{"formula": "KTe", "sg": "Pbam", "case": "under biaxial strain of -2.4% in the (001) plane, other dimensions fixed", "xc": "DFT-PBEsol", "energy relative to the unstrained cell [meV/atom]": 5.113, "mean in-plane stress, positive in tension [GPa]": -1.066}
{"formula": "BiGaO3", "sg": "Pcca", "case": "+1.5% biaxial strain in the (010) plane", "xc": "DFT-PBEsol", "energy relative to the unstrained cell [meV/atom]": 2.201, "mean in-plane stress, positive in tension [GPa]": 1.659}
{"formula": "Cs2MgH4", "sg": "I4/mmm", "case": "+0.8% uniaxial strain along [100]", "xc": "DFT-PBEsol", "energy relative to the unstrained cell [meV/atom]": 0.144, "uniaxial stress, positive in tension [GPa]": 0.260}
{"formula": "Ti4Ni4In2BiSb", "sg": "I-4", "case": "-0.5% (001) biaxial strain", "xc": "r2SCAN+SOC", "energy relative to the unstrained cell [meV/atom]": 0.694, "mean in-plane stress, positive in tension [GPa]": -1.285}
{"formula": "CdSnZn2Te4", "sg": "I-4", "case": "uniaxial strain ε = -1.5% along [001]", "xc": "DFT-r2SCAN", "energy relative to the unstrained cell [meV/atom]": 0.389, "uniaxial stress, positive in tension [GPa]": -0.237}
{"formula": "SnGeSeTe", "sg": "R3m", "case": "+3% (0001) biaxial strain", "xc": "DFT-r2SCAN", "energy relative to the unstrained cell [meV/atom]": 11.92, "mean in-plane stress, positive in tension [GPa]": 2.230}
{"formula": "SrNiTeO6", "sg": "P312", "case": "+3.6% (0001) biaxial strain", "xc": "SevenNet-0+D3(BJ) (machine-learned potential)", "energy relative to the unstrained cell [meV/atom]": 19.08, "mean in-plane stress, positive in tension [GPa]": 5.904}
{"formula": "Cu2O", "sg": "Pn-3m", "case": "+1.5% uniaxial strain along [111]", "xc": "optB88-vdW", "energy relative to the unstrained cell [meV/atom]": -0.156, "uniaxial stress, positive in tension [GPa]": -0.143}
{"formula": "Fr2AsCl5", "sg": "I4mm", "case": "+1.5% (001) biaxial strain", "xc": "r2SCAN+SOC", "energy relative to the unstrained cell [meV/atom]": 0.685, "mean in-plane stress, positive in tension [GPa]": 0.197}
{"formula": "baddeleyite-type TiO2", "sg": "P21/c", "case": "+3% biaxial strain in the (001) plane, other dimensions held", "xc": "DFT-PBEsol", "energy relative to the unstrained cell [meV/atom]": 23.75, "mean in-plane stress, positive in tension [GPa]": 11.52}
{"formula": "BaSrSe2O6", "sg": "R-3", "case": "uniaxial strain ε = +1% along [1-100]", "xc": "DFT-r2SCAN", "energy relative to the unstrained cell [meV/atom]": 0.332, "uniaxial stress, positive in tension [GPa]": 0.602}
{"formula": "AlSiCN", "sg": "P3m1", "case": "+3% (11-20) biaxial strain", "xc": "PBEsol+D3(BJ)", "energy relative to the unstrained cell [meV/atom]": 26.89, "mean in-plane stress, positive in tension [GPa]": 13.40}
{"formula": "SrZn2F6", "sg": "C2/m", "case": "+1.2% biaxial strain in the (001) plane", "xc": "DFT-PBEsol", "energy relative to the unstrained cell [meV/atom]": 1.114, "mean in-plane stress, positive in tension [GPa]": 1.000}
{"formula": "BaYF5", "sg": "P4/mmm", "case": "under biaxial strain of -2.25% in the (001) plane, other dimensions fixed", "xc": "r2SCAN+D3(BJ)", "energy relative to the unstrained cell [meV/atom]": 12.17, "mean in-plane stress, positive in tension [GPa]": -6.539}
{"formula": "Pt6CdAg3", "sg": "Pm", "case": "+2.25% (010) biaxial strain", "xc": "PET-OMAD-S (machine-learned potential)", "energy relative to the unstrained cell [meV/atom]": 15.06, "mean in-plane stress, positive in tension [GPa]": 6.798}
{"formula": "MgZnSe2", "sg": "R-3m", "case": "-2.4% biaxial strain in the (10-10) plane", "xc": "DFT-PBEsol", "energy relative to the unstrained cell [meV/atom]": 10.62, "mean in-plane stress, positive in tension [GPa]": -3.603}
{"formula": "In2GaAlO6", "sg": "P-6m2", "case": "+2.4% biaxial strain in the (0001) plane", "xc": "DFT-PBEsol", "energy relative to the unstrained cell [meV/atom]": 11.48, "mean in-plane stress, positive in tension [GPa]": 6.630}
{"formula": "Sn2Ge2STe3", "sg": "R3m", "case": "+1.5% (0001) biaxial strain", "xc": "DFT-PBEsol", "energy relative to the unstrained cell [meV/atom]": 3.105, "mean in-plane stress, positive in tension [GPa]": 1.224}
{"formula": "Hf2Ge", "sg": "I4/mcm", "case": "-2% biaxial strain in the (001) plane", "xc": "HISS", "remark": "doubtful", "energy relative to the unstrained cell [meV/atom]": 13.90}
{"formula": "rhombohedral perovskite LaCuO3", "case": "uniaxial strain ε = -1.2% along [0001]", "xc": "PET-OMat-S (machine-learned potential)", "energy relative to the unstrained cell [meV/atom]": 1.020, "uniaxial stress, positive in tension [GPa]": -2.322}
{"formula": "YGaF6", "sg": "Fm-3m", "case": "+1% (001) biaxial strain", "xc": "PET-MAD-S 1.6+D3(BJ) (machine-learned potential)", "energy relative to the unstrained cell [meV/atom]": 2.561, "mean in-plane stress, positive in tension [GPa]": 2.421}
{"formula": "SrHgSi", "sg": "P63/mmc", "case": "+0.8% uniaxial strain along [0001]", "xc": "SOGGA", "energy relative to the unstrained cell [meV/atom]": 0.264, "uniaxial stress, positive in tension [GPa]": 0.465}
{"formula": "Mg2CdZnO4", "sg": "P-4m2", "case": "uniaxial strain ε = -1% along [001]", "xc": "DFT-PBEsol", "energy relative to the unstrained cell [meV/atom]": 0.181, "uniaxial stress, positive in tension [GPa]": -0.402}
{"formula": "Al2PAs", "sg": "P-4m2", "case": "+1.2% uniaxial strain along [001]", "xc": "PET-MAD-S 1.6 (machine-learned potential)", "energy relative to the unstrained cell [meV/atom]": 0.806, "uniaxial stress, positive in tension [GPa]": 0.979}